DFT results

According to PET-OMAD-S (machine-learned potential), HfZn3 [Pm-3m, no. 221] has a ΔEf of -0.19 eV atom⁻¹.

According to LAK, Ca6As3Br2Cl [P31m, no. 157] has a computed lowest direct bandgap of 2.293 eV.

According to DFT-LDA, PdCuIn [P3m1] (on the lattice of AuCuIn) has an electronic DOS in a window of about ±0.2 eV centered on the Fermi energy of 0.381 states/eV per atom and an average electron speed at the Fermi level of 8.262 10⁵ m/s.

At the GGA-PBEsol level, Rb3MnF6 [I4/mmm] shows a cell volume per atom of 18.8 Å3/atom.

According to SevenNet-l3i5 (machine-learned potential), B3P2As [Cmc2_1, no. 36] has a compression modulus of 148 GPa.

At the GGA-PBEsol level, nitratine (sodium nitrate) (+2.4% (0001) biaxial strain) shows an E_strain of 2.267 meV atom⁻¹ and a mean in-plane stress σ∥ (positive = tensile) of 1.447 GPa.

At the GGA-PBE level, Er9Fe10Ge10 [Immm] shows a ΔEf of -0.55 eV atom⁻¹.

At the GGA-PBEsol level, Na2SnCPO7 [P2_1/m, no. 11] shows an electronic DOS in a window of about ±0.4 eV centered on the Fermi energy of 0.162 states/eV per atom.

At the GGA-PBE level, LuY2Ni3Sb3 [P3m1, no. 156] (uniaxially strained by +2% along [11-20], zero transverse strain) shows an average nearest-neighbor distance of 2.721 Å, a shortest Sb–neighbor distance in the first coordination shell of 2.676 Å and a longest Sb–neighbour distance in the first coordination sphere of 2.785 Å.

At the DFT-LDA level, Ga4Al2N3P3 [P3m1, no. 156] (at 3 GPa) shows a computed band gap of 0.00 eV.

According to SevenNet-0 (machine-learned potential), Hf2NbN2 [R3m, no. 160] has a cell volume per atom of 13.5 Å3/atom.

According to GGA-PBE, MoO2Se [P4/mmm, no. 123] (remark: doubtful) has an electronic DOS in a window of about ±0.2 eV centered on the Fermi energy of 0.181 states/eV per atom and an average electron speed at the Fermi level of 4.694 10⁵ m/s.

At the PET-OMat-S (machine-learned potential) level, Ti3CoPd2Ge3 [Amm2, no. 38] ([010]–[001] shear strain: +2.25%) shows an E_strain of 1.433 meV atom⁻¹ and a shear stress σs of 1.357 GPa.

According to GGA-PBE, RhAuPb4 [I422, no. 97] has a cell volume per atom of 24.8 Å3/atom.

According to GGA-PBE, SnGeSi4 [P3m1, no. 156] (+1.5% [1-100] uniaxial strain) has an E_strain of 2.000 meV atom⁻¹ and a uniaxial stress σ (positive in tension) of 1.829 GPa.

At the DFT-LDA level, MgAl2 [Fd-3m, no. 227] (-0.75% (001) biaxial strain) shows an electronic DOS in a window of about ±0.2 eV centered on the Fermi energy of 0.348 states/eV per atom.